Simulation summary

transition-state theory on optB88-vdW//r2SCAN+rVV10 predicts that the reaction [C4H9S]* + HfCp2Cl2 → Cl* + [C4H9S]Hf(C5H5)2Cl (HfCp2Cl2 = dichlorobis(cyclopentadienyl)hafnium) at a full inhibitor layer of butanethiol (bound by BuSH → C4H9S* + ½ H2; 6.1 per nm²), less one molecule per cell, on bare W(110) (1.48 nm² cell, gas at 10 Pa) (remark: not checked against measurements; from a constrained structure, not a true saddle; the final products' energy is unknown; the reference layer relaxed to a lower form; with estimated vibrations) has a log10 of the net rate per site in s⁻¹, ignoring competing reactions (150 °C) of -53.7, a log10 of the net rate per site in s⁻¹, ignoring competing reactions (250 °C) of -43.8 and a log10 of the net rate per site in s⁻¹, ignoring competing reactions (350 °C) of -37.0.
transition-state theory on rev-vdW-DF2//r2SCAN+rVV10 gives the reaction MoCl5 → MoCl5* (between the inhibitors) at a full inhibitor layer of benzenethiol (bound by PhSH → C6H5S* + ½ H2; 2.8 per nm²) on clean TiN(100) (1.78 nm² cell, gas at 10 Pa) (remark: not checked against measurements; a lower path may exist; from a constrained structure, not a true saddle; the inhibitors move aside, over an unknown barrier; the product can fall back, so it assumes a further step that takes 1 s; the top may be a constrained point on the way into the layer; with estimated vibrations) a log10 of the net rate per site in s⁻¹, ignoring competing reactions (250 °C) of -5.0, a log10 of the net rate per site in s⁻¹, ignoring competing reactions (400 °C) of -1.1 and a log10 of the net rate per site in s⁻¹, ignoring competing reactions (550 °C) of -1.5.